{"formula": "LiTa3N4", "sg": "Pnnm", "xc": "r²SCAN with spin-orbit coupling", "Eg (r2SCAN+SOC) [eV]": 0.00}